When a Sr dopant on a La site (site 2 of 2) in La$_5$GaTe$_8$ [I$\bar{4}$] (1/10 substitution) is calculated with PBEsol, the substitutional energy is 1.0 eV.
We ran PET-OMat-S (machine-learned potential) on a Rh dopant on a Zn site in chalcopyrite-type zinc silicon phosphide (1/8 substitution) and found that its substitutional energy is 0.8 eV.